a mean-field microkinetic model on optB88-vdW//rev-vdW-DF2 (worse than guessing on published processes) gives thermal ALD of Pt on Pt(111) with a MeCpPt(CH3)3 half-cycle then a (CH3)3CNH2 half-cycle (doses: 10 Pa for 2 s then 100 Pa for 10 s, with 5 s purges) (remark: this model missed its lab check; the model has no sink for the precursor's carbon, so any that stays limits growth; no growth of Pt, with solid C favoured; that may be false, as this functional puts deposition too far uphill) a net Pt growth per cycle (100 °C) of 0.00 atoms/nm², a net Pt growth per cycle (200 °C) of 0.00 atoms/nm², a net Pt growth per cycle (300 °C) of 0.00 atoms/nm² and a net Pt growth per cycle (400 °C) of 0.00 atoms/nm².